Computed values

With DFT (r2SCAN), we obtain for tetragonal Ca2Ni3AgAs4 (P-4m2) a shear modulus of 37.5 GPa, an elastic modulus (E) of 99.9 GPa, a Poisson's ratio ν of 0.33, a crystal density of 6.37 g/cm3, a bulk modulus of elasticity of 99.4 GPa and a universal anisotropy factor A_U of 0.09. With DFT (r2SCAN), we obtain for tetragonal SrAu5In (I-4m2) a shear modulus of 20.5 GPa, an elastic modulus (E) of 57.5 GPa, a Poisson's ratio ν of 0.40, a crystal density of 13.6 g/cm3, a bulk modulus of elasticity of 97.9 GPa and a universal anisotropy factor A_U of 1.3. Calculations on RbC8 (Fddd) with DFT (r2SCAN) yield a shear modulus of 73.3 GPa, an elastic modulus (E) of 178 GPa, a Poisson's ratio ν of 0.22, a crystal density of 2.51 g/cm3, a bulk modulus of elasticity of 43.4 GPa and a universal anisotropy factor A_U of 64. Calculations on Bi4Se3S3 (Pmc21) with r2SCAN+rVV10 yield a shear modulus of 16.9 GPa, an elastic modulus (E) of 43.9 GPa, a Poisson's ratio ν of 0.30, a crystal density of 7.30 g/cm3, a bulk modulus of elasticity of 33.5 GPa and a universal anisotropy factor A_U of 2.7. Calculations on rhombohedral NiPt3Al4 (R3) with DFT (r2SCAN) yield a shear modulus of 83.9 GPa, an elastic modulus (E) of 220 GPa, a Poisson's ratio ν of 0.31, a crystal density of 11.2 g/cm3, a bulk modulus of elasticity of 194 GPa and a universal anisotropy factor A_U of 0.03. Calculations on Ti8FeAg3 (P4/mmm) with DFT (r2SCAN) yield a shear modulus of 61.9 GPa, an elastic modulus (E) of 160 GPa, a Poisson's ratio ν of 0.29, a crystal density of 6.46 g/cm3, a bulk modulus of elasticity of 129 GPa and a universal anisotropy factor A_U of 0.85. With r2SCAN+rVV10, we obtain for triclinic (NH4)2Zn(H2P2O7)2·2H2O (P-1) a shear modulus of 15.5 GPa, an elastic modulus (E) of 38.5 GPa, a Poisson's ratio ν of 0.25, a crystal density of 2.29 g/cm3, a bulk modulus of elasticity of 22.4 GPa and a universal anisotropy factor A_U of 2.6. With DFT (r2SCAN), we obtain for tetragonal Ru2MoGa (P4/mmm) a shear modulus of 116 GPa, an elastic modulus (E) of 305 GPa, a Poisson's ratio ν of 0.31, a crystal density of 10.9 g/cm3, a bulk modulus of elasticity of 265 GPa and a universal anisotropy factor A_U of 0.75. With DFT (r2SCAN), we obtain for triclinic Ca2N2Se (P-1) a shear modulus of 32.8 GPa, an elastic modulus (E) of 83.1 GPa, a Poisson's ratio ν of 0.27, a crystal density of 3.35 g/cm3, a bulk modulus of elasticity of 58.1 GPa and a universal anisotropy factor A_U of 1.1. With DFT (r2SCAN), we obtain for monoclinic BaSrPtO3 (C2/m) a shear modulus of 52.6 GPa, an elastic modulus (E) of 135 GPa, a Poisson's ratio ν of 0.29, a crystal density of 7.88 g/cm3, a bulk modulus of elasticity of 100 GPa and a universal anisotropy factor A_U of 0.88. Calculations on tetragonal CaSn3Te4 (I4/mmm) with r2SCAN+rVV10 yield a shear modulus of 27.5 GPa, an elastic modulus (E) of 68.6 GPa, a Poisson's ratio ν of 0.25, a crystal density of 5.89 g/cm3, a bulk modulus of elasticity of 45.6 GPa and a universal anisotropy factor A_U of 2.5. Calculations on tetragonal Mg2Ru5GaP2 (P4/mbm) with DFT (r2SCAN) yield a shear modulus of 94.5 GPa, an elastic modulus (E) of 243 GPa, a Poisson's ratio ν of 0.29, a crystal density of 7.99 g/cm3, a bulk modulus of elasticity of 189 GPa and a universal anisotropy factor A_U of 0.09. Calculations on triclinic Ag5Au4Sb (P-1) with DFT (r2SCAN) yield a shear modulus of 21.9 GPa, an elastic modulus (E) of 61.7 GPa, a Poisson's ratio ν of 0.41, a crystal density of 13.3 g/cm3, a bulk modulus of elasticity of 112 GPa and a universal anisotropy factor A_U of 1.3. With DFT (r2SCAN), we obtain for rhombohedral BaAg3 (R-3m) a shear modulus of 17.5 GPa, an elastic modulus (E) of 46.1 GPa, a Poisson's ratio ν of 0.32, a crystal density of 6.99 g/cm3, a bulk modulus of elasticity of 40.7 GPa and a universal anisotropy factor A_U of 1.5. With r2SCAN+rVV10, we obtain for monoclinic LaGaSe2 (Pm) a shear modulus of 40.1 GPa, an elastic modulus (E) of 99.8 GPa, a Poisson's ratio ν of 0.25, a crystal density of 6.19 g/cm3, a bulk modulus of elasticity of 64.8 GPa and a universal anisotropy factor A_U of 0.31. With r2SCAN+rVV10, we obtain for C12H11NO3 (P-1) a shear modulus of 5.8 GPa, an elastic modulus (E) of 15.0 GPa, a Poisson's ratio ν of 0.30, a crystal density of 1.50 g/cm3, a bulk modulus of elasticity of 11.5 GPa and a universal anisotropy factor A_U of 3.0.